DFT results

monoclinic CsGaSe₂ in C2/c was studied in Meep, on r2SCAN with the gap of HSE06, where its wire grid's extinction ratio at 193 nm equals 31.4 dB and its wire grid's transmittance at 193 nm equals 27 %.
Within Meep, on r2SCAN with the gap of HSE06, tetragonal NaGaI₄ in I4̄ is found to have a wire grid's extinction ratio at 193 nm of 36.8 dB and a wire grid's transmittance at 193 nm of 23 %.
cubic Mn₃ScO₆ in Ia3̄ (gap: own, wavelength: 193, period: 100, width: 30, height: 150) was studied in Meep, on r2SCAN, where its wire grid's extinction ratio at 193 nm equals 34.9 dB and its wire grid's transmittance at 193 nm equals 29 %.
orthorhombic KTaSb₂O₆ in Pmm2 was studied in Meep, on r2SCAN with the gap of HSE06, where its wire grid's extinction ratio at 193 nm equals 41.1 dB and its wire grid's transmittance at 193 nm equals 26 %.
NiTa2O6 in P42/mnm (gap: HSE06, wavelength: 193, period: 100, width: 30, height: 150) was studied in an index that was given by hand (remark: with an index that was given by hand), where its wire grid's extinction ratio at 193 nm equals 49.1 dB, its wire grid's transmittance at 193 nm equals 28 %, its film's refractive index n at 193 nm equals 2.21 and its film's extinction coefficient k at 193 nm equals 1.13.
SrHf3C2N2 in R-3m was studied in Meep, on r2SCAN, where its wire grid's extinction ratio at 193 nm equals 37.0 dB and its wire grid's transmittance at 193 nm equals 25 %.
orthorhombic YMgScS₄ in Imma was studied in Meep, on r2SCAN with the gap of HSE06, where its wire grid's extinction ratio at 193 nm equals 36.6 dB and its wire grid's transmittance at 193 nm equals 24 %.
Within Meep, on r2SCAN with the gap of HSE06, cubic titanium pyrophosphate in Pa3̄ is found to have a wire grid's extinction ratio at 193 nm of 6.5 dB and a wire grid's transmittance at 193 nm of 41 %.